First-principles data

Formula; Space group; System; Theory; Result
half-Heusler LiAlSi; -; -; r2SCAN; computed Kane energy of the transition across the least direct gap 8.21 eV
Ca2CuPS; No. 166; temperature: 300; Boltzmann equation in PET-MAD, on a structure that the potential relaxed and DFT didn't; "mean lattice thermal conductivity at 300 K by the Boltzmann equation in a learned potential 6.80 W/(m K); mean lattice thermal conductivity with one isotope of each element at 300 K by the Boltzmann equation in a learned potential 6.97 W/(m K); mean width of the phonons, as a share of their frequency, at 300 K by the Boltzmann equation in a learned potential 1.1 %; share of the lattice thermal conductivity that is tunnelling between modes at 300 K by the Boltzmann equation in a learned potential 3 %; share of the heat-carrying phonons' scattering that is by four-phonon collisions at 300 K by the Boltzmann equation in a learned potential 7 %; free path beyond which half of the heat is carried at 300 K by the Boltzmann equation in a learned potential 25.6 nm"
MgPdSn; No. 216; -; r2SCAN; "least plasma energy over polarisations 7.57 eV; share of sunlight that a flat surface absorbs 20 %; plasmonic quality −ε1/ε2 at 633 nm 4.43; reflectance at 633 nm 89 %; transmittance of daylight through a film 10 nm thick 68 %; contrast of the reflectance between polarisations at 633 nm 0 points"
Sr4As2O; No. 139; -; a calculation of effective masses (r2SCAN on HSE06's structure, without spin-orbit coupling); "mean hole mass 0.97 mₑ; density-of-states mass of the electrons 0.35 mₑ; electron mass in the lightest direction 0.24 mₑ; electron mass in the heaviest direction 0.89 mₑ; electrons' distance to the next band at their edge 0.63 eV; density-of-states mass of the holes 2.76 mₑ"